Formula; Space group; System; Method; Remark; Result; lab value
ZrGeO4; C2/c, No. 15; In incorporated on the Ge sublattice, 1 in every 4 substituted; hybrid DFT (HSE06); doubtful: it includes the strain energy of another functional's geometry; substitution energy 3.80 eV; -
MgLuScB6; P-6m2; -; DFT (r2SCAN); -; formation energy -0.62 eV/atom; -
Tl2CdGeS4; I-42m, No. 121; -; PET-MAD-S 1.6 (machine-learned potential); -; lowest optical phonon at the zone centre (negative if imaginary) 15.72 cm⁻¹; -
ferroelectric LiNbO3; R3c; La substituting for Nb, 1 in 8; M05-2X; -; "computed widest gap near the Fermi level 5.534 eV; computed gap between filled and empty levels 5.534 eV; net spin moment of the cell 2 μB; largest spin moment on one atom 0.621 μB"; undoped LiNbO3 (R3c): optical gap 3.8 eV (single crystal, approximate, absorption edge at 330 nm)
Sr2N2I; P-1, No. 2; La incorporated on the Sr sublattice, 1 in every 12 substituted; HSEsol; -; density of states within about 0.4 eV of the Fermi level 0.163 states/eV per atom; -
Mg7CuO8; P4/mmm, No. 123; neutral Mg-on-Cu antisite, simulation box of 64 atoms; vdW-DF3-opt2; -; density of states within about 0.4 eV of the Fermi level 0.147 states/eV per atom; -
Ti2Al2Hf2C5; R-3m, No. 166; -; HLE17; doubtful: the average over energy may be far from the value at the Fermi level itself, and can even change the other way; density of states within about 0.4 eV of the Fermi level 0.284 states/eV per atom; -
Au3GaSn; P21/m; (100) surface, 10.9 Å film; AM05; -; density of states within about 0.2 eV of the Fermi level 0.328 states/eV per atom; -
Ba3FeSb2O6; P-3m1, No. 164; (10-10) slab, 10.0 Å thick film; vdW-DF; "not the ground state; doubtful: it includes the strain energy of another functional's geometry"; surface energy 0.39 J/m2; -
Ca2Au3Sn2; C2/m, No. 12; -; DFT (r2SCAN); -; density of states within about 0.4 eV of the Fermi level 0.301 states/eV per atom; -
YAg5; F-43m; neutral Y-on-Ag antisite (6-fold site), 24-atom cell, Ag-rich; DFT (LDA); doubtful: it includes the strain energy of another functional's geometry; formation energy 0.90 eV; -
TaNb4V2N7; P-6m2, No. 187; -; hybrid DFT (HSE06); -; computed gap between filled and empty levels 0.000 eV; -